DFT results

## PtNiS2 (R3m), two-dimensional crystal, 1-layer
DFT (LDA) results
formation energy per atom: -0.31 eV per atom

## InGaNAs (P3m1)
PET-OMat-S (machine-learned potential) results
remark: without LO-TO splitting
highest-frequency Γ mode without LO–TO splitting: 497 1/cm

## diyttrium carbide electride (11-20), thickness t = 3.6 Å
DFT (PBE) results
avg. NN distance rNN: 2.228 Å
film thickness (nucleus to nucleus): 1.925 Å
minimum atomic pair distance r_min: 2.228 Å

## TaMo (100) (Cmmm), thickness t = 9.6 Å
DFT (PBE) results
DOS near EF (about ±0.2 eV): 1.214 states/eV per atom

## ordered In0.2Ga0.8As0.4P0.6 (P1)
DFT (PBE) results
remark: doubtful: it includes the strain energy of another functional's geometry
mixing energy relative to InGa4As5 and InGa4P5 in the I-4 structure: 2.858 meV/atom

## ordered Sn0.125Ge0.875 (Amm2), neutral point defect V_Ge (site 2 of 5), 32-atom supercell
DFT (PBEsol) results
DOS near EF (about ±0.4 eV): 0.191 states/eV per atom

## B2AsSb (11-20) (R3m), thickness t = 7.1 Å
DFT (PBEsol) results
E_vac − E_VBM: 4.99 eV

## Hf2SnS6 (P-1)
r2SCAN+D3(BJ) results
mean atomic volume: 22.6 A^3/atom

## InGa2As2Bi (P3m1)
DFT (PBE) results
DOS near EF (about ±0.2 eV): 0.191 states/eV per atom

## CdCl2-type CoCl2 (R-3m), sheet, 1 layer
LDA (VWN)+U results
highest spin moment of any atom: 2.664 μB

## Ba2BiTaO6 (010) (C2/m), thickness t = 12.1 Å
AM05 results
E_vac − E_VBM: 4.84 eV

## TiSiC2 (10-10) (P6_3mc), thickness t = 14.0 Å
MACE-MPA-0 (machine-learned potential) results
surface formation energy: 1.91 J/m^2

## Al2NP (P3m1), (11-20) surface, 5.2 Å film
DFT (LDA) results
E_vac − E_VBM: 5.48 eV

## BiSbSe2Te, neutral point defect Bi_Te (next to 4 Bi and 2 Sb) in a sheet, 20-atom supercell
PBE0@PBE results
electron affinity (EA): 4.88 eV

## HfTi2N3 (P-3m1), (10-10) surface, 5.3 Å film
DFT (PBEsol) results
surface formation energy: 2.98 J/m^2

## ordered Ga0.25Al0.75N (P-42m), point defect Pb_Ga, 1-in-4 doping, with -3% equibiaxial strain parallel to (001)
DFT (LDA) results
remark: doubtful: it includes the strain energy of another functional's geometry
substitution energy E_sub: 5.17 eV

## ordered GaSe0.625S0.375 (Cm)
PBE+D3(BJ) results
a-axis lattice constant: 15.88 Å
length of lattice vector b: 3.718 Å
lattice parameter c: 12.86 Å
crystal density: 4.633 g/cm^3
avg. NN distance rNN: 2.410 Å
conventional-cell β: 97.91 °

## Ge2PBr (Pmn2_1)
DFT (LDA) results
lowest ω_opt(Γ) (< 0 if imaginary): 38.53 1/cm

## RhPtAl2 (110) (P4/mmm), thickness t = 8.8 Å
DFT (LDA) results
DOS near EF (about ±0.2 eV): 0.298 states/eV per atom

## TiSSe (P6_3mc), two-dimensional crystal, 1-layer
PBE+D3(BJ) results
E_vac − E_VBM: 6.15 eV

## rock salt niobium carbide (001), thickness t = 6.7 Å
DFT (PBE) results
avg. NN distance rNN: 2.169 Å
film thickness (nucleus to nucleus): 4.608 Å
minimum atomic pair distance r_min: 2.090 Å

## kesterite-type CZTS, neutral point defect V_Zn, supercell size: 32 atoms, reference: pure elements
DFT (LDA) results
formation enthalpy: 2.26 eV

## MgZnGe2O6 (R3)
DFT (PBEsol) results
formation energy per atom: -1.94 eV per atom

## SnGeSi (100) (Imm2), 6.2 Å thick hydrogen-passivated film
DFT (r2SCAN) results
calculated direct band gap: 1.458 eV